compound	symmetry	system	method	remark	result
bare Pd(111)	-	ordered monolayer of the amine C12H27N (R-NH2 → RNH2*, R = dodecyl), 5.09 molecules per nm², 1 per cell	optB88-vdW on rev-vdW-DF2 geometries	not checked against measurements; r2SCAN+rVV10's magnetism here may be an artefact; noisy by about 0.05 eV	Φ_bare 5.59 eV
NNb2	P-31m	Zn atom occupying a N lattice site, most favorable crystallographically distinct site, rich conditions limited only by the pure elements or spontaneous vacancies, no other intermetallics or compounds included	optB86b-vdW on r²SCAN geometries	not checked against measurements	dissolution energy of Zn from bulk Zn (Nb-rich) 3.34 eV; dissolution energy of Zn from bulk Zn (N-rich) 6.49 eV